Calculated properties

When TlNaF4 in No. 123 is calculated with HSE06, the calculated bandgap is 4.01 eV.